Calculated properties

Formula, Space group, Method, DOS at EF [per eV per atom]
orthorhombic PdTe2Y6, Pnma, r²SCAN+rVV10, 0.64